Simulation summary

Li at the coincidence interface of Cu(111) with Ru(0001), most stable site, one solute atom per 0.72 nm², matched at 13:12 surface cells, rotated by 16.1°, Ru strained by -2.7% and -2.7% / r2SCAN (remark: an idealized interface, with no sites tried inside the Ru) / distance between the lithium solute and its closest copper neighbor 2.45 Å / distance between the lithium solute and its closest ruthenium neighbor 2.46 Å / atoms-in-molecules (AIM) charge of the Li solute atom 0.84 e / atomic volume of the Li solute (Voronoi) 12.4 Å^3
gas-phase ligand exchange between HfH2F2 and AlH3 to form HfH3F and AlH2F / CCSD(T)//ωB97X-D3(BJ) (remark: not checked against measurements) / ΔH_rxn at 298 K 54.4 kJ/mol
F⁻-induced Si–O bond scission of Si(OH)3-OH in water, no added explicit waters, c(etchant) = 1 mol dm⁻³, via an associative pathway / DLPNO-CCSD(T)/CBS//B3LYP-D4 plus ωB97M-V/SMD solvation (remark: this method missed its lab check; the change with temperature is unreliable; with so few waters the barrier may be far off) / decadic logarithm of the Eyring–Polanyi rate per bond in s⁻¹ at 80 °C with etchant at 1 mol dm⁻³ 3.7
the reaction cyclo[CH2CH2CHCHCH]* → CpH* + H* on Rh(100) / optB88-vdW//rev-vdW-DF2 (remark: not checked against measurements) / ΔEr (each adsorbed species calculated separately) -0.44 eV
ZrO2 in the tetragonal P42/nmc structure with Al replacing 12.5% of the cations, charge-balanced by vacancies on 3.12% of the O sites, -2% biaxial strain relative to the polar phase's (001) plane, lowest-energy orientation for this phase, one Zr28Al4O62 SQS cell / r2SCAN (remark: the same calculation in r2SCAN+rVV10 missed its lab check; the polar phase is strongly distorted; the tetragonal cell is distorted, and is tetragonal only on average) / ΔE vs. polar Pca21 film -25.6 meV per formula unit
the reaction H2* → 2 H* on Al-terminated D023-ZrAl3(110) / r2SCAN+rVV10//rev-vdW-DF2 (remark: not checked against measurements) / ΔEr (each adsorbed species calculated separately) -0.60 eV
MgZnO2 in Pmc2_1, No. 26, Sn dopant on a Zn site, ordered phase of the alloy / HSE06 (remark: a charge may not be stable) / zero-phonon line for hole capture in charge state +1 2.86 eV / lattice reorganization energy λ (h⁺ capture, initial q = +1) 0.98 eV / average phonon energy for hole capture in charge state +1 72 meV / S (Huang–Rhys, lower bound) for h⁺ capture at q = +1 13.6 / classical barrier for nonradiative hole capture in charge state +1 0.90 eV / free-to-bound emission peak (radiative hole capture, initial q = +1) 1.88 eV
amorphous In-Ga-Zn oxide (In:Ga:Zn = 3:2:1), In atom (bonded to 6 O at 2.10 to 2.32 Å), defect-free, quenched sample 8 / r2SCAN (remark: such values missed their lab check, which had only other elements; a learned potential made the glass) / ¹¹⁵In quadrupole coupling C_Q (eQV_zz/h) -160 MHz / electric field gradient asymmetry parameter 0.49
an intermediate of the gas-phase insertion RuCl2(CO)3 + SiCl2 → Ru(SiCl3)Cl(CO)3, singlet, with both the old and the new bonds / PBE0-D3(BJ)//ωB97X-D3(BJ) (remark: not checked against measurements) / H − H(separated reactants) at 298 K -241.1 kJ/mol
amorphous In-Zn oxide (In:Zn = 1:5), O atom (neighbours Zn at 1.99 Å (which has 5 O), Zn at 2.00 Å (4 O), Zn at 2.01 Å (4 O), Zn at 2.03 Å (4 O)), defect-free, quenched sample 3 / HSE06 ΔSCF on r2SCAN geometries (remark: not checked against measurements; a learned potential made the glass) / O 1s chemical shift in binding energy, referenced to the average of all O sites in the defect-free film 0.16 eV
two-HF pathway for Si–O cleavage in the Si(OSiH3)(OH)F-OSiH3 model of SiO2 in aqueous solution, 3 more waters included explicitly, 1 mol dm⁻³ etchant with its components already associated, proceeds associatively / ωB97M-V/C-PCM//B3LYP-D4 (remark: this method missed its lab check) / relative Gibbs energy of the pre-reactive complex (25 °C, separated reactants as zero) 28.7 kJ/mol / activation free energy from the separated reactants to the first transition state (Si–F bond formation) at 25 °C 61.4 kJ/mol / ΔG for forming the first intermediate, an adduct, from the separate reactants at 25 °C 41.8 kJ/mol / G_rel of the 2nd TS (3 H transfers, T = 25 °C, zero at isolated reactants) 47.9 kJ/mol / second-intermediate free energy referenced to the free reactants (adduct, 25 °C) 38.8 kJ/mol / Gibbs energy ΔG of the Si–O bond-breaking transition state TS3 at 25 °C referenced to infinitely separated reactants 43.5 kJ/mol
reaction N2H4* → 2 NH2* on Ru(10-15) precovered with 1.2 dmpd per nm², 1.69 nm² cell, dmpd: 2,4-dimethylpentadienyl / rev-vdW-DF2 (remark: this method missed its lab check on clean surfaces' barriers; any barrier to entering the layer is left out) / apparent activation energy relative to the gas-phase reactant -1.25 eV